Simulation summary

Compound, Theory, Remark, Result
amorphous (ZrO2)0.728(Ta2O5)0.156(HfO2)0.116, r2SCAN+rVV10, a learned potential made the glass, density 6.747 g/cm³; Young's modulus 140 GPa; mean coordination of the cations 6.47; mean bond length 2.100 Å; formation energy -3.49 eV/atom
amorphous (ZnO)0.773(In2O3)0.136(GeO2)0.091, r2SCAN with HSE06's shift, a learned potential made the glass, refractive index at 633 nm 2.076
amorphous (HfO2)0.857(Al2O3)0.143, r2SCAN+rVV10, a learned potential made the glass, density 8.169 g/cm³; Young's modulus 149 GPa; mean coordination of the cations 5.93; mean bond length 2.050 Å; formation energy -3.60 eV/atom
amorphous (ZrO2)0.427(SiO2)0.292(HfO2)0.24(Y2O3)0.042, r2SCAN with HSE06's shift, a learned potential made the glass, theoretical Tauc gap 5.45 eV; refractive index at 633 nm 1.948
amorphous Si0.53Al0.47O0.81N0.637, r2SCAN with HSE06's shift, a learned potential made the glass, theoretical Tauc gap 5.26 eV; refractive index at 633 nm 1.785
amorphous Co75Ga12Zr7B6, r²SCAN, a learned potential made the glass, density 8.395 g/cm³; mean coordination 12.2; mean bond length 2.541 Å; formation energy -0.00911 eV/atom
amorphous (TiO2)0.87(Ta2O5)0.13, r²SCAN, a learned potential made the glass, static dielectric constant 27.7
amorphous (Al2O3)0.379(MgO)0.428(SiO2)0.193, r²SCAN, a learned potential made the glass, formation energy -3.023 eV/atom